β-Si3N4(0001) (6.0 NH2/nm², 6.0 NH/nm²), Hf atom (bonded to 4 F, and to N of the surface) of intact adsorbed HfF4, coverage 0.67 per nm²; r²SCAN ΔSCF on r²SCAN+rVV10 geometries (remark: not checked against measurements; less sure, as electrons probably drifted into a level that the hole pulls down; less sure for a transition metal in a compound); ΔBE(Hf 4f7/2) vs. gas-phase HfF4 (reference Hf bonded to 4 F): -3.59 eV; final-state relaxation contribution to the Hf 4f7/2 chemical shift from hafnium bonded to 4 fluorine atoms in the free HfF4 molecule: -1.61 eV
bare Cu(111) slab, Hf atom (bonded to 4 Cl, and to 4 Cu of the surface) of intact adsorbed HfCl4, coverage 1.14 per nm²; PBEsol ΔSCF on r²SCAN+rVV10 geometries (remark: not checked against measurements; less sure for a transition metal in a compound); shift in Hf 4f7/2 core ionisation energy (binding energy plus adsorbate-free surface work function) relative to hafnium attached to 4 Cl in HfCl4 gas: -3.22 eV
fluorinated monoclinic HfO2(-111), with 18.3 F per nm², surface Hf atom (bonded to 3 O and 4 F, and to O of the adsorbate; 2.1 Å below the adsorbate-free surface's top heavy atom) beside intact adsorbed iPrOH, coverage 0.76 per nm²; HSE06 ΔSCF on r²SCAN+rVV10 geometries (remark: its lab check passed, but had no case like this; the surface is metastable, as it has a lower form; a bond of the surface opens; less sure for a transition metal in a compound); ΔBE(Hf 4f7/2) vs. the substrate peak: 1.02 eV
fully H-covered Si(110) (one terminal H per top Si), Hf atom (in Cl3Hf; bonded to 3 Cl, and to Si of the surface) of the adsorbed product of the step Si-H* + HfCl4 → Si-HfCl3* + HCl, coverage 0.80 per nm²; PBEsol ΔSCF on r²SCAN+rVV10 geometries (remark: not checked against measurements; the product may have lower forms; less sure, as electrons probably drifted into a level that the hole pulls down; less sure for a transition metal in a compound); ΔBE(Hf 4f7/2) vs. gas-phase HfCl4 (reference Hf bonded to 4 Cl): -2.51 eV